| compound | space group | system | method | remark | result |
|---|---|---|---|---|---|
| WTi3CN | Imm2, no. 44 | molybdenum atom occupying a tungsten lattice site (Mo(W)), 12.5% Mo | PBE | - | density of states within about 0.4 eV of the Fermi level 0.516 states/eV per atom |
| RuNi | P4/mmm, no. 123 | (101) slab, 10.5 Å film | SevenNet-l3i5 (machine-learned potential) | - | surface energy 1.9 J/m2 |
| Li12Cl9I2Br | C2/m, no. 12 | - | MACE-MPA-0 (machine-learned potential) | - | volume 19 Å³/atom |
| WNbTe4 | P-6m2, no. 187 | scandium atom occupying a niobium lattice site (Sc(Nb)), 1 in 4 | rev-vdW-DF2 | - | density of states within about 0.4 eV of the Fermi level 0.487 states/eV per atom |
| hexagonal HfB2 | - | - | PBEsol | - | density of states within about 0.2 eV of the Fermi level 0.096 states/eV per atom |
| Ni2Co | C2/m, no. 12 | (100) slab, 18.0 Å film | PBEsol | - | work function 5.2 eV |
| BiMgK | P4/nmm, no. 129 | (100) slab, 12.2 Å film | HSE06@PBE | - | ionization potential 3.8 eV |
| alpha-Li3N | - | neutral lithium vacancy (V(Li)) (6-fold site), 32-atom cell, N-rich | r2SCAN | doubtful: it includes the strain energy of another functional's geometry | formation energy 0.8 eV |